Simulation summary

methyl-functionalized amorphous SiO$_2$ (model of SiOCH) with 2.8 Si-CH$_3$/nm² and 1.4 OH/nm², reaction O-H* + SiH2I2 → O-SiHI2* + H2, supercell area 1.45 nm², p$_{gas}$ = 10 Pa | transition-state theory on optB88-vdW//r²SCAN+rVV10 (remark: r2SCAN+rVV10 missed its lab check on sticking probabilities; one patch of a glass that a learned potential made; the slab may have a lower form; with estimated vibrations) | log10 of the net turnover frequency in s⁻¹ at 150 °C, neglecting competing reactions: -11.2 | log10 of the net turnover frequency in s⁻¹ at 250 °C, neglecting competing reactions: -9.4 | log10 of the net turnover frequency in s⁻¹ at 350 °C, neglecting competing reactions: -8.2 | log10 of the net turnover frequency in s⁻¹ at 450 °C, neglecting competing reactions: -7.3
clean ruthenium (0001) surface, reaction Mo(cht)(CO)3 → Mo(cht)(CO)2* + CO* (Mo(cht)(CO)3 = tricarbonyl(cycloheptatriene)molybdenum), supercell area 1.01 nm², p$_{gas}$ = 10 Pa | transition-state theory on rev-vdW-DF2//r²SCAN+rVV10 (remark: this method missed its lab check on sticking probabilities; a higher saddle may lie on the way; a lower path may exist; the adsorbed molecule has a nearly broken bond; the product can fall back, so it assumes a further step that takes 1 s) | log10 of the net turnover frequency in s⁻¹ at 150 °C, neglecting competing reactions: -1.7 | log10 of the net turnover frequency in s⁻¹ at 250 °C, neglecting competing reactions: -1.1 | log10 of the net turnover frequency in s⁻¹ at 350 °C, neglecting competing reactions: -0.8 | log10 of the net turnover frequency in s⁻¹ at 450 °C, neglecting competing reactions: -0.5
OH-terminated amorphous HfO$_2$ (6.7 OH nm⁻²), reaction O-H* + Hf(NMe2)4 → O-Hf(NMe2)3* + HNMe2 (Hf(NMe2)4 = tetrakis(dimethylamido)hafnium) at a full inhibitor layer of pivalic acid (bound by tBuCOOH + OH* → C5H9O2* + H2O; 3.3 per nm²), less one molecule per cell,, supercell area 1.19 nm², p$_{gas}$ = 10 Pa | transition-state theory on HSE06-D3(BJ)//r²SCAN+rVV10 (remark: not checked against measurements; one patch of a glass that a learned potential made; with estimated vibrations) | log10 of the net turnover frequency in s⁻¹ at 150 °C, neglecting competing reactions: -7.7 | log10 of the net turnover frequency in s⁻¹ at 250 °C, neglecting competing reactions: -7.6 | log10 of the net turnover frequency in s⁻¹ at 350 °C, neglecting competing reactions: -7.6
clean tungsten (110) surface, reaction [C8H20NSi]* + Hf(NMe2)4 → NMe2* + [C8H20NSi]Hf(NMe2)3* (Hf(NMe2)4 = tetrakis(dimethylamido)hafnium) at a full inhibitor layer of butyl(dimethylamino)dimethylsilane (bound by SiMe2(nBu)(NMe2) → SiC8H20N* + ½ H2; 2.0 per nm²), less one molecule per cell,, supercell area 1.48 nm², p$_{gas}$ = 10 Pa | transition-state theory on rev-vdW-DF2//r²SCAN+rVV10 (remark: not checked against measurements; an unconfirmed saddle; with estimated vibrations) | log10 of the net turnover frequency in s⁻¹ at 150 °C, neglecting competing reactions: -23.4 | log10 of the net turnover frequency in s⁻¹ at 250 °C, neglecting competing reactions: -20.3 | log10 of the net turnover frequency in s⁻¹ at 350 °C, neglecting competing reactions: -18.2
a-Si$_3$N$_4$ with an areal density of 4.3 per nm² for NH$_2$ and 4.3 per nm² for NH, reaction [C2H2N3]* + Ru(tmm)(CO)3 → [C2H2N3]Ru(tmm)(CO)2* + CO (Ru(tmm)(CO)3 = tricarbonyl(trimethylenemethane)ruthenium) at a full inhibitor layer of 1,2,4-triazole (bound by triazole + NH2* → C2H2N3* + NH3; 3.4 per nm²), less one molecule per cell,, supercell area 1.16 nm², p$_{gas}$ = 10 Pa | transition-state theory on optB88-vdW//r²SCAN+rVV10 (remark: not checked against measurements; from a constrained structure, not a true saddle; its edge-sharing tetrahedra may be unusually reactive; one patch of a glass that a learned potential made; the separated products may be too high; the slab has a lower form; with estimated vibrations) | log10 of the net turnover frequency in s⁻¹ at 150 °C, neglecting competing reactions: -2.2 | log10 of the net turnover frequency in s⁻¹ at 250 °C, neglecting competing reactions: -1.9 | log10 of the net turnover frequency in s⁻¹ at 350 °C, neglecting competing reactions: -1.6
clean molybdenum (110) surface, reaction NH3 → NH2* + H*, supercell area 1.12 nm², p$_{gas}$ = 10 Pa | transition-state theory on rev-vdW-DF2//r²SCAN+rVV10 (remark: this method missed its lab check on sticking probabilities; assumes that the H is carried off) | log10 of the net turnover frequency in s⁻¹ at 150 °C, neglecting competing reactions: 4.5 | log10 of the net turnover frequency in s⁻¹ at 250 °C, neglecting competing reactions: 4.6 | log10 of the net turnover frequency in s⁻¹ at 350 °C, neglecting competing reactions: 4.4 | log10 of the net turnover frequency in s⁻¹ at 450 °C, neglecting competing reactions: 4.1
amorphous Al2O3 with 7.2 OH per nm², reaction O-H* + MoO2Cl2 → O-MoO2Cl* + HCl at a full inhibitor layer of benzotriazole (bound by benzotriazole + OH* → C6H4N3* + H2O; 3.6 per nm²), less one molecule per cell,, 1.11 nm² cell, gas at 10 Pa | transition-state theory on ωB97M-V//r²SCAN+rVV10 (remark: not checked against measurements; one patch of a glass that a learned potential made; the slab has a lower form; with estimated vibrations) | log10 of the net turnover frequency in s⁻¹ at 250 °C, neglecting competing reactions: 1.2 | log10 of the net turnover frequency in s⁻¹ at 400 °C, neglecting competing reactions: 0.6 | log10 of the net turnover frequency in s⁻¹ at 550 °C, neglecting competing reactions: 0.3